Simulation summary

compound, symmetry, case, method, remark, surface energy [J/m2], expt.
4H hexagonal elemental silver, -, "(0001) face, t_film = 16.9 Å", PET-OMat-S (machine-learned potential), -, 0.7, Ag (Fm-3m): mean surface energy = 1.14 J/m² (crystal-vapor)
periclase (magnesia), -, "(110) face, t_film = 10.4 Å", RPBE+D3, doubtful: it includes the strain energy of another functional's geometry, 2.8, "MgO (Fm-3m): mean surface energy = 1 J/m² (298 K, in vacuum or inert gas)"
WMo, Cmmm, "(010) surface, 13.4 Å film", DFT-PBEsol, -, 3.3, -
Ga-Ta compound Ga2Ta3, P4/mbm, "(100) face, t_film = 13.7 Å", optB88-vdW, doubtful: it includes the strain energy of another functional's geometry, 2.7, -
ruthenium nitride Ru2N, R-3m, "(11-20) face, t_film = 6.9 Å", DFT-r2SCAN, doubtful: it includes the strain energy of another functional's geometry, 1.5, -
cesium iron arsenide CsFe2As2, I4/mmm, "(101) face, t_film = 7.2 Å", MACE-MPA-0 (machine-learned potential), -, 0.5, -
strontium copper cobalt nitride Sr4CuCoN4, C2/m, "(100) face, t_film = 18.6 Å", MACE-MPA-0 (machine-learned potential), -, 0.6, -
Ag2GeS3, Cmc2_1, "(010) face, t_film = 10.6 Å", DFT-PBEsol, doubtful: it includes the strain energy of another functional's geometry, 0.3, -
Sc2Ta2GaAs, F222, "(110) surface, 11.4 Å film", PET-OMAD-S (machine-learned potential), -, 1.8, -
ScLuO3, C2/m, "(001) surface, 5.9 Å film", PW91, doubtful: it includes the strain energy of another functional's geometry, 0.9, -
Sn2Si3CGe4, Imm2, "(010) face, t_film = 6.0 Å", PET-OMat-S (machine-learned potential), -, 0.9, -
rutile VO2, P42/mnm, "(001) surface, 7.0 Å film", SevenNet-l3i5 (machine-learned potential), -, 1.3, -
ZrTiO4, Pmma, "(100) surface, 7.8 Å film", DFT-PBE, -, 0.7, -
ordered Ga0.5Al0.5N, P4/mmm, "(110) face, t_film = 4.1 Å", SevenNet-0+D3(BJ) (machine-learned potential), -, 1.4, -
CrB-type tantalum monoboride, -, "(001) face, t_film = 7.9 Å", PET-MAD-S 1.6 (machine-learned potential), -, 3.7, -
ordered InP0.8Sb0.2, I-4m2, "(100) face, t_film = 6.4 Å", DFT-PBEsol, -, 0.6, -
Sc2O3 (scandia), R3m, "(11-20) face, t_film = 8.5 Å", PW91, doubtful: it includes the strain energy of another functional's geometry, 0.8, -
Co2AsI, P-6m2, "(11-20) face, t_film = 9.0 Å", DFT-PBE, doubtful: it includes the strain energy of another functional's geometry, 0.4, -
η-AuSn4, Ccce, "(010) face, t_film = 11.8 Å", PET-OMat-S (machine-learned potential), -, 0.3, -
NaAgO, I4/mmm, "(110) surface, 19.9 Å film", PET-OMAD-S+D3(BJ) (machine-learned potential), -, 0.6, -
CoAgAs4, P21/c, "(010) surface, 6.0 Å film", PET-OMat-S (machine-learned potential), -, 0.4, -
HInO2, Pmn2_1, "(100) face, t_film = 10.0 Å", LAK, doubtful: it includes the strain energy of another functional's geometry, 1.4, -
NiAs-type nickel(II) selenide, -, "(10-10) face, t_film = 6.3 Å", DFT (LDA), -, 0.7, -
lithium silver bromide Li2AgBr3, C2/m, "(010) face, t_film = 6.0 Å", MACE-MPA-0 (machine-learned potential), -, 0.2, -
SnGe2Se3, Cm, "(010) face, t_film = 6.0 Å", PET-OMat-S (machine-learned potential), -, 0.3, -
ZrSi2-type hafnium disilicide, -, "(001) face, t_film = 7.3 Å", DFT-PBE, -, 1.5, -
Al2GaP2As, Imm2, "(010) face, t_film = 5.9 Å", DFT-PBE, doubtful: it includes the strain energy of another functional's geometry, 1.0, -
yttrium scandium indium nitride YSc2InN4, I4/mmm, "(100) face, t_film = 9.3 Å", RPBE, doubtful: it includes the strain energy of another functional's geometry, 0.7, -
LuNi2B2C, I4/mmm, "(100) surface, 5.1 Å film", DFT-r2SCAN, doubtful: it includes the strain energy of another functional's geometry, 2.5, -
face-centered cubic metallic lead, -, "(001) face, t_film = 9.8 Å", WC, doubtful: it includes the strain energy of another functional's geometry, 0.4, "Pb (fcc, Fm-3m): mean surface energy = 0.56 J/m²"
K4ZnP2, R-3m, "(11-20) surface, 8.4 Å film", DFT-PBEsol, -, 0.3, -
ordered Mg0.5Zn0.5O, R-3m, "(10-10) face, t_film = 5.3 Å", DFT-PBE, -, 1.5, -